First-principles data

| formula | symmetry | case | method | remark | result | experiment |
|---|---|---|---|---|---|---|
| MnNi5Pd2 | I4/mmm | on the lattice of MnNi5Cu2 | PBEsol | - | near-Fermi-level density of states (DOS, window half-width ≈ 0.2 eV) 1.334 states/eV per atom; spin polarization near the Fermi level 4.63 %; highest spin magnetic moment among all atomic sites 2.702 μ_B | - |
| Ir₂GeB₂ | I4/mmm | - | LDA | - | near-Fermi-level density of states (DOS, window half-width ≈ 0.2 eV) 0.367 states/eV per atom | - |
| Ir₄ZnGa₃ | P4/mmm | - | PBEsol | - | near-Fermi-level density of states (DOS, window half-width ≈ 0.2 eV) 0.174 states/eV per atom | - |
| ordered Hf₀.₈Zr₀.₂Ir | P4/mmm | - | PBEsol | - | near-Fermi-level density of states (DOS, window half-width ≈ 0.2 eV) 0.750 states/eV per atom | - |
| PdTa₂Se₆ | C2/m | using the PdV₂Se₆ cell parameters | optPBE-vdW | - | near-Fermi-level density of states (DOS, window half-width ≈ 0.2 eV) 0.470 states/eV per atom | - |
| Ag₃Pd₂Sn | C2 | under 5 GPa pressure | r2SCAN | - | near-Fermi-level density of states (DOS, window half-width ≈ 0.2 eV) 0.313 states/eV per atom | - |
| CdSn₄S₂Te₃ | I4/mmm | - | BEEF-vdW | - | near-Fermi-level density of states (DOS, window half-width ≈ 0.2 eV) 0.247 states/eV per atom | - |
| Ba2Pt3AuSn4 | P-4m2 | - | r2SCAN+D3(BJ)+SOC | - | near-Fermi-level density of states (DOS, window half-width ≈ 0.2 eV) 0.448 states/eV per atom | - |
| B2 MgY | Pm3̄m | - | r2SCAN | - | near-Fermi-level density of states (DOS, window half-width ≈ 0.2 eV) 1.176 states/eV per atom; mean Fermi velocity ⟨v_F⟩ 3.358 10⁵ m/s; shear modulus (VRH average) 26.67 GPa; E_Hill 66.52 GPa; elastic stiffness constant C11 60.00 GPa; elastic stiffness constant C12 35.71 GPa | shear modulus = 26.8 GPa (Voigt average from measured stiffnesses), C11 = 53.3 GPa, C12 = 36.4 GPa |
| GaAlAs2 | P63mc | - | rev-vdW-DF2 | doubtful | near-Fermi-level density of states (DOS, window half-width ≈ 0.2 eV) 0.144 states/eV per atom | - |
| Ti₆GaSi | P6̄m2 | - | TM | - | near-Fermi-level density of states (DOS, window half-width ≈ 0.2 eV) 0.696 states/eV per atom | - |
| LiAg₄Zn₄ | I4/mmm | - | HSE06 | - | near-Fermi-level density of states (DOS, window half-width ≈ 0.2 eV) 0.226 states/eV per atom | - |